{"formula": "hexagonal ordered GaTe0.5Se0.5", "sg": "P-6m2", "xc": "PBE+D3(BJ)", "lowest optical phonon at the zone centre (negative if imaginary) [cm⁻¹]": 18.96}
{"formula": "2H delafossite silver indium oxide", "case": "(0001) plane strained biaxially by -2%", "xc": "PET-OMAD-S+D3(BJ) (machine-learned potential)", "lowest optical phonon at the zone centre (negative if imaginary) [cm⁻¹]": 22.27}
{"formula": "Mo2Se3Te", "sg": "P3m1", "case": "-3% biaxial strain in the (0001) plane", "xc": "DFT (LDA)", "lowest optical phonon at the zone centre (negative if imaginary) [cm⁻¹]": 27.72}
{"formula": "orthorhombic Li2AgSb", "sg": "Cmcm", "xc": "DFT-PBE", "lowest optical phonon at the zone centre (negative if imaginary) [cm⁻¹]": 29.24}